{"formula": "Ni2GaAl", "sg": "No. 187", "xc": "r2SCAN", "net magnetic moment μ [μB per atom]": 0.00}
{"formula": "CsHf4N5", "sg": "No. 194", "xc": "r2SCAN+rVV10", "net magnetic moment μ [μB per atom]": 0.00}
{"formula": "Cu2InGaPb4", "sg": "Ima2", "xc": "r2SCAN", "net magnetic moment μ [μB per atom]": 0.00}
{"formula": "Sm2Mg2NiCuBi4", "sg": "No. 156", "xc": "HSE06+D3", "remark": "4f moments left out", "net magnetic moment μ [μB per atom]": 0.00}
{"formula": "YHO", "sg": "Pnma", "xc": "r2SCAN", "net magnetic moment μ [μB per atom]": 0.00}
{"formula": "ZrCo2Ge2", "sg": "I4/mmm", "xc": "r2SCAN", "net magnetic moment μ [μB per atom]": 0.00}
{"formula": "NbSi2N4", "sg": "P63/mmc", "xc": "r2SCAN", "net magnetic moment μ [μB per atom]": 0.00}
{"formula": "NaLi6Be4Mo9Si14N36", "sg": "No. 38", "xc": "r2SCAN+rVV10", "net magnetic moment μ [μB per atom]": 0.00}
{"formula": "Ti2TlC", "sg": "P63/mmc", "xc": "r2SCAN", "net magnetic moment μ [μB per atom]": 0.00}
{"formula": "lanthanum carbide", "sg": "No. 140", "xc": "r2SCAN", "net magnetic moment μ [μB per atom]": 0.00}
{"formula": "GeAs2Se", "sg": "No. 26", "xc": "optB86b-vdW", "net magnetic moment μ [μB per atom]": 0.00}
{"formula": "FeAl6Ge4S12", "sg": "No. 217", "xc": "r2SCAN+rVV10", "net magnetic moment μ [μB per atom]": 0.00}